We ran LAK on r²SCAN geometries on a Zn atom (neighbours O at 1.97, 2.00 and 2.04 Å; H at 1.63 Å; nearest metal Zn at 2.67 Å; 1.63 Å from the defect) at an O vacancy holding two H (charge +2; as one H on metal and a hydroxyl; the missing O was bonded to 2 In and 2 Zn; nearest metals Zn at 1.9 Å, Zn at 2.0 Å, In at 2.3 Å, In at 2.7 Å and Ga at 3.5 Å) in InGaZnO4 (amorphous, low density, 5.24 g/cm³) (remark: such values missed their lab check; a learned potential made the glass; the sign means little, as η is near 1) and found that its ⁶⁷Zn C_Q is -14.7 MHz and its asymmetry η_Q of the quadrupole coupling tensor is 0.97.